Formula; Symmetry; Case; Theory; Result; expt.
vacancy-ordered double perovskite cesium tellurium chloride; #225; -; DFT-PBEsol; "a-axis lattice constant 10.44 Å; calculated density 3.538 g/cm³; avg. NN distance rNN 2.800 Å; minimum atomic pair distance r_min 2.546 Å"; a = 10.47 Å (K2PtCl6 type (J1_1)), density = 3.501 g/cm³ (K2PtCl6 type, 298 K, pycnometry in toluene)
cubic ordered InSb0.75As0.25; #215; -; DFT-PBEsol; "a-axis lattice constant 6.417 Å; calculated density 5.652 g/cm³; avg. NN distance rNN 2.731 Å; mean nearest-neighbour (NN) distance of indium for a coordination number of 4 2.780 Å"; -
CdZnSe2; Cm; -; DFT-PBEsol; "a-axis lattice constant 15.28 Å; b lattice parameter 4.121 Å; lattice parameter c 7.184 Å; calculated density 5.560 g/cm³; avg. NN distance rNN 2.490 Å; conventional unit cell angle β 117.5 degrees"; -
Ga2AlAs2Sb; P3m1; Se substituting for As (next to 3 Al and 1 Ga), 1 in 8; DFT-r2SCAN; "a-axis lattice constant 4.151 Å; lattice parameter c 10.11 Å; doped-site bond distance d_avg, averaged over the 4 nearest neighbours 2.598 Å; relative variation of the volume per atom 1.576 %"; -
trigonal TaWMoN3 (tantalum tungsten molybdenum nitride); #156; Cl at the N position (Cl_N) (next to 3 Mo and 3 Ta), 1 in 12; DFT-PBE; "a-axis lattice constant 2.937 Å; lattice parameter c 8.913 Å; doped-site bond distance d_avg, averaged over the 6 nearest neighbours 2.442 Å; relative variation of the volume per atom 5.406 %"; -
rhombohedral titanium cobalt antimonide; #160; Sn at the Sb position (Sn_Sb), under -2% of biaxial strain in the (111) plane (on the ordered crystal's own axes), 1 in 8; DFT-PBEsol; "a-axis lattice constant 4.031 Å; lattice parameter c 10.31 Å; doped-site bond distance d_avg, averaged over the 4 nearest neighbours 2.530 Å; relative variation of the volume per atom 0.519 %"; -
triclinic Cd4Hg2SSe5; #1; -; DFT-r2SCAN; "a-axis lattice constant 4.323 Å; b lattice parameter 8.268 Å; lattice parameter c 10.28 Å; calculated density 6.207 g/cm³; avg. NN distance rNN 2.626 Å; mean nearest-neighbour (NN) distance of mercury for a coordination number of 4 2.666 Å"; -
orthorhombic palladium monosilicide; -; Sb at the Si position (Sb_Si), 1 in 16; DFT-PBEsol; "a-axis lattice constant 5.623 Å; b lattice parameter 3.455 Å; lattice parameter c 6.122 Å; doped-site bond distance d_avg, averaged over the 8 nearest neighbours 2.706 Å; relative variation of the volume per atom 2.350 %"; -
orthorhombic ordered Zr0.25Ti0.75S2; #65; -; DFT-PBE; "a-axis lattice constant 8.437 Å; b lattice parameter 8.438 Å; lattice parameter c 6.986 Å; calculated density 3.281 g/cm³; avg. NN distance rNN 2.392 Å; mean nearest-neighbour (NN) distance of zirconium for a coordination number of 6 2.541 Å"; -
rhombohedral Li2BiNbO6 (lithium bismuth niobium oxide); #148; -; DFT-PBE; "a-axis lattice constant 5.266 Å; lattice parameter c 14.48 Å"; -
NiAs-type ZrTe; P63/mmc; Br substituting for Te, 1 in 18; DFT-PBE; "a-axis lattice constant 3.736 Å; lattice parameter c 7.933 Å; doped-site bond distance d_avg, averaged over the 6 nearest neighbours 2.917 Å; relative variation of the volume per atom -0.635 %"; -
CuPt-ordered Ga0.5Al0.5As; -; Si at the Al position (Si_Al), 1 in 7; DFT-PBEsol; "a-axis lattice constant 4.008 Å; doped-site bond distance d_avg, averaged over the 4 nearest neighbours 2.400 Å; relative variation of the volume per atom -0.046 %"; -